Computed values

Ru at the coherent interface of Rh(111) with Ru(0001) (on the Rh site 3.3 Å from the interface, 1 solute atom per 0.75 nm², 1:1 surface cell match, 0° rotation, Ru strained by -0.6% and -0.6%) was studied in DFT-r2SCAN (remark: not checked against measurements; an idealized interface, with no sites tried inside the Ru), where its ΔE_seg (bulk Rh substitutional reference, negative = exothermic segregation) equals 0.08 eV.
Within DFT-r2SCAN, Ru at the coincidence interface of Rh(111) with N-terminated TiN(111) (substituting on the most compressed Rh site, one solute atom per 1.00 nm², matched at 16:13 surface cells, rotated by 13.9°, TiN strained by -0.4% and -0.4%) (remark: not checked against measurements; an idealized interface, with no sites tried inside the TiN) is found to have a ΔE_seg (bulk Rh substitutional reference, negative = exothermic segregation) of 0.01 eV.
Within DFT-PBEsol, interfacial Ta in the Rh(111)/Si₃N₄(0001) coincidence interface (beta polymorph of Si₃N₄) (area per solute 1.56 nm², supercell with 25:3 surface cells, rotation angle 30°, in-plane strains in Si₃N₄ of 2% and 2%) (remark: not checked against measurements; an idealized interface, with no sites tried inside the Si3N4) is found to have an impurity segregation energy from substitutional solution in bulk rhodium, energetically most favourable site (negative if bound) of -0.54 eV.
Within DFT-r2SCAN, Nb-doped Rh Σ5 (210)[001] symmetric tilt grain boundary (fcc) (solute at the Rh site with the most free volume, 1 atom per 0.81 nm²) (remark: this method missed its lab check) is found to have a ΔE_seg (bulk Rh substitutional reference, negative = exothermic segregation) of 0.05 eV.